Calculated properties

r2SCAN gives K$_2$Ag$_2$ThS$_4$ (space group C2/m) (+1.6% axial strain in the [100] direction) a computed E$_g$ of 1.88 eV.
rSCAN gives TaTi$_3$ (space group I4/mmm) a density of electronic states g(E) within roughly 0.2 eV on either side of the Fermi level of 1.471 states/eV per atom and an average Fermi velocity of 3.154 10⁵ m/s.
Experiment gives GeO2 (rutile, P42/mnm) an optical gap of 5.35 eV (direct-allowed transition). r2SCAN gives β-cristobalite-type germanium(IV) oxide (space group I$\bar{4}$2d) a computed min. direct gap of 4.695 eV.
PBEsol+SOC predicts that TiRhCoNi (space group Pmmm) has a density of electronic states g(E) within roughly 0.4 eV on either side of the Fermi level of 0.989 states/eV per atom, a largest atomic spin magnetic moment of 1.125 Bohr magnetons and a magnitude of the largest atomic orbital magnetic moment of 0.067 Bohr magnetons.